First-principles data

DFT-PBEsol gives AuInNiPd [Pmmm] (-3% biaxial (001) strain at constant perpendicular cell length) (remark: without LO-TO splitting) a highest phonon wavenumber at q = 0 (without LO–TO splitting) of 239 1/cm.
optB86b-vdW gives Nb2V2GeSi [P4mm] a volume per atom of 15.1 Å^3/atom.